Simulation summary

ordered Ge0.25Si0.75 (space group P-4m2, tetragonal), Pd_Si defect, an ordered alloy, on the 1c site with 4 Si neighbours at a mean 2.36 Å by DD-RSH-CAM (remark: less sure for a partly filled d or f shell; this method missed its lab check) => charge-state transition level (+1/0) referenced to the VBM 0.20 eV, charge-state transition level (+1/0) under the CBM 0.69 eV, charge-state transition level (0/-1) referenced to the VBM 0.67 eV, charge-state transition level (0/-1) under the CBM 0.22 eV
interstitial O in amorphous InGaZnO4 of low density (5.53 g/cm³), at a site where it rests at charge 0 as a peroxide ion, with O bonded to Ga at 1.86 Å, and O bonded to Zn at 2.12 Å, Zn at 2.14 Å, In at 2.22 Å by r2SCAN meta-GGA (remark: a learned potential made the glass; not checked against measurements, and a related check on crystals missed; one site in one model) => charge-state transition level (0/-2) referenced to the VBM 0.96 eV
cassiterite (SnO2), Ir_Sn defect by r2SCAN with HSE06 band edges (remark: spin-orbit coupling matters here, and is left out; less sure for a partly filled d or f shell; a charge may not be stable; the carriers may be the host's own; the host's gap may be too narrow) => charge-state transition level (+3/+2) referenced to the VBM 0.08 eV, charge-state transition level (+3/+2) under the CBM 2.77 eV
α-Ga2O3, Au_Ga defect by HSE06 hybrid DFT (remark: spin-orbit coupling matters here, and is left out; less sure for a partly filled d or f shell; the host's gap may be too narrow) => charge-state transition level (+2/+1) referenced to the VBM 1.89 eV, charge-state transition level (+2/+1) under the CBM 2.75 eV, charge-state transition level (+1/0) referenced to the VBM 2.33 eV, charge-state transition level (+1/0) under the CBM 2.31 eV, charge-state transition level (0/-1) referenced to the VBM 3.18 eV, charge-state transition level (0/-1) under the CBM 1.46 eV
ordered Ga0.125Al0.875N (space group Cm, monoclinic), Co_Al defect, an ordered alloy, on the 2a site with 4 N neighbours at a mean 1.90 Å by r2SCAN with HSE06 band edges (remark: less sure for a partly filled d or f shell; the host's gap may be too narrow; this method missed its lab check) => charge-state transition level (+2/+1) referenced to the VBM 0.41 eV, charge-state transition level (+2/+1) under the CBM 4.82 eV, charge-state transition level (+1/0) referenced to the VBM 1.08 eV, charge-state transition level (+1/0) under the CBM 4.15 eV, charge-state transition level (0/-1) referenced to the VBM 2.39 eV, charge-state transition level (0/-1) under the CBM 2.84 eV
CuAu-ordered Ga0.5Al0.5As, Ta_Al defect, an ordered alloy by HSE06 hybrid DFT (remark: spin-orbit coupling matters here, and is left out; less sure for a partly filled d or f shell; a charge may not be stable) => charge-state transition level (+2/+1) referenced to the VBM 0.28 eV, charge-state transition level (+2/+1) under the CBM 1.57 eV
wurtzite ZnO (space group P63mc), vanadium (V, which isn't a vacancy) on Zn's site by DD-RSH-CAM (remark: less sure for a partly filled d or f shell; the host's gap may be too wide; this method missed its lab check) => charge-state transition level (+3/+2) referenced to the VBM 1.08 eV, charge-state transition level (+3/+2) under the CBM 2.86 eV, charge-state transition level (+2/+1) referenced to the VBM 1.85 eV, charge-state transition level (+2/+1) under the CBM 2.09 eV
sapphire (Al2O3), Os_Al defect, net spin 1 μB at charge -4 and 2 μB at charge -5, in a metastable form at charge -4 by HSE06 hybrid DFT (remark: one charge is never the lowest (negative U); the same atoms are lower as another defect; an unsure charge correction) => charge-state transition level (-4/-5) referenced to the VBM 6.62 eV, charge-state transition level (-4/-5) under the CBM 1.49 eV
AlN, H_N defect by r2SCAN with HSE06 band edges (remark: the host's gap may be too narrow) => charge-state transition level (+2/0) referenced to the VBM 3.24 eV, charge-state transition level (+2/0) under the CBM 2.35 eV, charge-state transition level (0/-1) referenced to the VBM 4.86 eV, charge-state transition level (0/-1) under the CBM 0.74 eV
CaF2 (space group Fm-3m, cubic), Ti_i defect by G0W0@r2SCAN + r2SCAN relaxation energies (remark: a lower state may be missing; less sure for a partly filled d or f shell; the host's gap may be too narrow; not converged with the cell's size; not checked against measurements) => charge-state transition level (+1/0) referenced to the VBM 10.46 eV
ordered Hf0.5Zr0.5O2 (space group Pc, monoclinic), Au_Hf defect, an ordered alloy, in its lowest form at each charge by HSE06 hybrid DFT (remark: not checked against measurements) => charge-state transition level (+1/0) referenced to the VBM 1.34 eV, pressure coefficient of ε(+1/0) − EV -12 meV/GPa, pressure coefficient of the energy separation from the (+1/0) level up to the CBM 23 meV/GPa
hexagonal La2O3, W_La defect by HSE06 hybrid DFT (remark: spin-orbit coupling matters here, and is left out; less sure for a partly filled d or f shell; r2SCAN misplaces the host's 4f levels; a charge may not be stable; the host's gap may be too narrow) => charge-state transition level (-1/-2) referenced to the VBM 4.61 eV, charge-state transition level (-1/-2) under the CBM 0.66 eV, charge-state transition level (-2/-3) referenced to the VBM 4.63 eV, charge-state transition level (-2/-3) under the CBM 0.65 eV